Calculations on atomic Cl adsorbed on Si/Ti-terminated C54-TiSi2(131) (axes a < b < c) with rev-vdW-DF2 yield a shortest Cl–Ti bond length between adsorbate and surface of 2.23 Å.

With rev-vdW-DF2, we obtain for TMCS on bare Ti(0001) (coverage 0.84 × 10¹⁴ cm⁻², molecular state) (remark: the program warned about an electronic state; at best metastable, as a reacted form is lower in r2SCAN+rVV10) a shortest bond from adsorbate Cl to surface Ti of 2.58 Å.

Calculations on MoCl5 adsorbed on TiN(111), with a full layer of O in the places of the next N, and H on one O in three (coverage 1.08 per nm², intact) with rev-vdW-DF2 (remark: an idealized termination; a bond of the surface opens) yield a shortest bond from adsorbate Cl to surface Ti of 2.44 Å.

With r2SCAN+rVV10, we obtain for SiCl4 adsorbed on hydroxylated anatase TiO2(001), with 4.7 terminal OH per nm² (coverage 0.78 per nm², intact) (remark: the real surface's reconstruction is left out) a shortest bond from adsorbate Cl to surface Ti of 2.48 Å, a shortest bond from adsorbate Si to surface O of 1.65 Å, a shortest H···Cl hydrogen-bond distance (surface O-H donor) of 2.41 Å and a maximum adsorption-induced Si–Cl bond length change of 0.259 Å.

With r2SCAN+rVV10, we obtain for TiCl₄/TiC(100), clean surface (coverage 0.82 × 10¹⁴ cm⁻², molecular state) a shortest bond from adsorbate Cl to surface Ti of 2.56 Å, a shortest bond from adsorbate Ti to surface C of 1.94 Å and a maximum adsorption-induced Ti–Cl bond length change of 0.165 Å.